rhombohedral intermetallic Pt2Au3 (space group R-3m, no. 166) by DFT (PBEsol) → volume 16 A^3/atom
MgIr8, (110) film, about 12 Å thick ({100} on the underlying cubic axes), with Ru for the outermost Ir by DFT (r2SCAN) → workfunction 4.9 eV
trigonal intermetallic AuPd2InSn2 (space group P-3m1, no. 164), (10-10)-oriented surface, 15.9 Å thick by optPBE-vdW (remark: doubtful: the cells may differ in a second way, such as a distortion that only some of them made, so their differences needn't come from the stated change) → workfunction 4.7 eV
hexagonal niobium vanadium nitride (Nb3V2N5) (space group P-6m2, no. 187), neutral vanadium vacancy (Vac_V), periodic cell with 40 atoms by hybrid DFT (HSE06) (remark: doubtful) → total spin magnetic moment of the cell 1.25 μB, largest on-site spin moment 1.097 μB